Computed values

According to ωB97X-D3(BJ), gaseous SbCl3(thf)⁺ (doublet, cation of: trichloro(tetrahydrofuran)antimony) has a ∠(Cl–Sb–O)_max of 157 deg.